Simulation summary

Compound & Symmetry & Case & Theory & E$_{vac}$ − E$_F$ [eV] \\
\hline
(100)-oriented TiRhSi surface & No. 62 & 9.3 Å film & DFT (PBEsol) & 3.49 \\